We ran r2SCAN+D3(BJ)-ATM on monoclinic MoNbTe$_8$W$_2$ in Pm, No. 6 (remark: doubtful: it includes the strain energy of another functional's geometry) and found that its ΔE$_{mix}$ vs. Pm NbW$_3$Te$_8$ and Pm NbMo$_3$Te$_8$ is 0.564 meV atom⁻¹.